DFT results

[PET-MAD-S 1.6 (machine-learned potential)] α-Sn [Fd-3m], at 0.5 GPa: enthalpy relative to the Pm-3m structure = -121.6 meV/atom
[PET-OMAD-S (machine-learned potential)] Te [P3121], at 4 GPa (remark: doubtful): enthalpy relative to the Pm-3m structure = -1.69 meV/atom
[DFT-PBE] sodium tantalate [Pnma, orthorhombic], at 8 GPa (remark: doubtful: it includes the strain energy of another functional's geometry): enthalpy relative to the Pm-3m structure = -35.99 meV/atom
[rigid-ion Morse (force field)] orthorhombic strontium stannate [Pnma, orthorhombic], at 2.5 GPa: enthalpy relative to the Pm-3m structure = -6.31 meV/atom